Formula; Space group; Method; Remark; Volume [Å³ per atom]
tetragonal La2MgNi4Si3; P-4m2; r²SCAN; -; 16.7
monoclinic LaGa2Al; C2/m; r²SCAN; -; 21.7
tetragonal In2SbSe; P4/mmm; r2SCAN+rVV10; -; 26.1
hexagonal Ba3ZnTiWO9; P6_3mc; r²SCAN; -; 13.8
Ru2Ir3Zn; P4/mmm; r²SCAN; -; 13.9
tetragonal Ti4CoNi; P4/mcc; r²SCAN; -; 14.7
CdMnSnCl6; P-31c; r2SCAN+U+rVV10; -; 25.6
monoclinic CuSc2NpO8; C2/m; r2SCAN+U; Its Cu is formally divalent, but has no moment here. Opposed spins weren't tried, and may lie lower and have a far wider gap, so this state and its values may be false; 12.2